First-principles data

HSE06//r2SCAN+rVV10 run on initially bare AlN(10-10), after replacing 4.3 N per nm² by 3 Cl each, reaction N(surface) + 3/2 Cl2(g) → 3 Cl(surface) + 1/2 N2(g), 0.93 nm² cell (remark: not checked against measurements; a rebuilt layer, which a real surface needn't reach) finished: mean differential reaction energy over the range from zero to this coverage = -5.03 eV
RPBE//r2SCAN+rVV10 run on clean Mo(110) surface after uptake of 7.2 N atoms/nm², reaction NH3(g) → N(surface) + 3/2 H2(g), A = 0.84 nm² per surface cell (remark: r2SCAN+rVV10 missed its lab check) finished: mean differential reaction energy over the range from zero to this coverage = -0.51 eV
RPBE//r2SCAN+rVV10 run on clean W(110) surface after uptake of 21.2 O atoms/nm², reaction 1/2 O2(g) → O(surface), A = 0.85 nm² per surface cell (remark: r2SCAN+rVV10 missed its lab check; a rebuilt layer, which a real surface needn't reach; this coverage is unstable against its neighbours, or a lower structure was missed) finished: mean differential reaction energy over the range from zero to this coverage = -3.01 eV, average ΔE of reaction over the coverage range from 14.2 per nm² to the present coverage = -1.95 eV
RPBE//r2SCAN+rVV10 run on clean Ir(111) surface after uptake of 5.2 I atoms/nm², reaction 1/2 I2(g) → I(surface), A = 0.76 nm² per surface cell (remark: r2SCAN+rVV10 missed its lab check) finished: mean differential reaction energy over the range from zero to this coverage = -1.15 eV, average ΔE of reaction over the coverage range from 3.9 per nm² to the present coverage = -0.99 eV